DFT results

Compound, Space group, System, Functional, Result
body-centered cubic V, -, uniaxial strain ∥ [111]: -0.75%, MEAM (force field), strain energy E_s 0.311 meV atom⁻¹; uniaxial stress (tension positive) -0.952 GPa
kesterite Cu2ZnGeTe4, -, -1% biaxial strain parallel to (001), r2SCAN, strain energy E_s 1.285 meV atom⁻¹; direction-averaged in-plane stress σ_ip (positive for tension) -0.764 GPa
orthorhombic Sr2MgSb2, Cmc21, uniaxial strain ∥ [001]: -2.4%, PBEsol, strain energy E_s 1.255 meV atom⁻¹; uniaxial stress (tension positive) -0.491 GPa
pyrite PtN2, -, uniaxial strain ∥ [001]: -1.5%, PBEsol, strain energy E_s 5.103 meV atom⁻¹; uniaxial stress (tension positive) -12.05 GPa
MgAgAs-type TiPtGe, -, -3% biaxial strain parallel to (110), PET-MAD-S 1.6 (machine-learned potential), strain energy E_s 28.66 meV atom⁻¹; direction-averaged in-plane stress σ_ip (positive for tension) -9.137 GPa
berndtite (SnS2), P-3m1, sheared by +0.75% between the [1-100] and [0001] axes, r²SCAN+D3(BJ), strain energy E_s 0.038 meV atom⁻¹; σ_shear 0.069 GPa
wolframite-type GaTaO4, P2/c, -1% uniaxial strain along [100], r2SCAN, strain energy E_s 0.691 meV atom⁻¹; uniaxial stress (tension positive) -2.070 GPa
rhombohedral KIrS2, R3m, uniaxial strain ∥ [0001]: +1.5%, SCAN, strain energy E_s 1.188 meV atom⁻¹; uniaxial stress (tension positive) 1.315 GPa
tetragonal ScInAl2N4, P-4m2, +1.6% biaxial strain parallel to (001), PET-OMat-S (machine-learned potential), strain energy E_s 3.798 meV atom⁻¹; direction-averaged in-plane stress σ_ip (positive for tension) 2.976 GPa
tetragonal Pb3SnSeTe3, P4/mmm, "+3% biaxial strain in (001), no Poisson relaxation", PET-OMat-S (machine-learned potential), strain energy E_s 18.04 meV atom⁻¹; direction-averaged in-plane stress σ_ip (positive for tension) 2.682 GPa
LaYTa2O8, P2, -1.2% biaxial strain in the (001) plane, SevenNet-0+D3(BJ) (machine-learned potential), strain energy E_s 2.530 meV atom⁻¹; direction-averaged in-plane stress σ_ip (positive for tension) -2.604 GPa
tetragonal SrLa2S2F4, I4/mmm, -0.5% biaxial strain parallel to (001), r²SCAN+rVV10, strain energy E_s 0.440 meV atom⁻¹; direction-averaged in-plane stress σ_ip (positive for tension) -0.796 GPa